Computed values

## MgMo₂N₄ in R3̄m
r2SCAN results
bulk modulus B0: 291 GPa

## CaYPTe in R3m
r²SCAN+rVV10 results
bulk modulus B0: 61 GPa